r²SCAN run on AuHf4GeN2 in No. 187 finished: density of states within about 0.4 eV of the Fermi level = 0.368 states/eV per atom
MS-B86bl run on RhV15 in No. 221, neutral Rh-on-vanadium antisite defect (site 2 of 4), 32 atoms/cell finished: density of states within about 0.4 eV of the Fermi level = 1.264 states/eV per atom
BEEF-vdW run on Ta2La3N6 in No. 139 finished: density of states within about 0.4 eV of the Fermi level = 0.225 states/eV per atom
GGA-PBEsol run on ordered Hf0.5Ti0.5FeIrGa in No. 115, neutral Hf-on-Ti antisite defect, 32 atoms/cell finished: density of states within about 0.4 eV of the Fermi level = 0.310 states/eV per atom
HSE run on Hf3Rh2In3 in P-62m, Pt substituting for Rh, 1 in 6 (remark: doubtful) finished: density of states within about 0.4 eV of the Fermi level = 0.365 states/eV per atom
HSE run on SrPd2SnAs in Cmme, Si substituting for As, 1 in 6 finished: density of states within about 0.4 eV of the Fermi level = 0.386 states/eV per atom
HSE run on Ti2Mo2C3 in R-3m, N substituting for C (next to 6 Ti), 1 in 12 finished: density of states within about 0.4 eV of the Fermi level = 0.206 states/eV per atom
HSEsol run on In2Au in No. 225, Y-on-Au substitution, 1/8 substitution (remark: doubtful) finished: density of states within about 0.4 eV of the Fermi level = 0.294 states/eV per atom
BEEF-vdW run on AuCu5Sn4Bi2 in P3m1, neutral Bi vacancy (next to 6 Cu), 36-atom cell finished: density of states within about 0.4 eV of the Fermi level = 0.388 states/eV per atom
HSE run on Ga9Cu2Sc3 in No. 12, Zr-on-Sc substitution (next to 2 Cu and 10 Ga), 1/6 substitution finished: density of states within about 0.4 eV of the Fermi level = 0.267 states/eV per atom
r2SCAN+SOC run on rock salt TiC, Mg-on-Ti substitution, 1/27 substitution finished: density of states within about 0.4 eV of the Fermi level = 0.181 states/eV per atom
GGA-PBEsol run on FePtPdNi in Amm2, neutral Ni vacancy (site 1 of 2), 32-atom cell finished: density of states within about 0.4 eV of the Fermi level = 0.920 states/eV per atom, spin polarisation near the Fermi level = -48.55 %, net spin moment of the cell = 35.68 μB, largest spin moment on one atom = 3.191 μB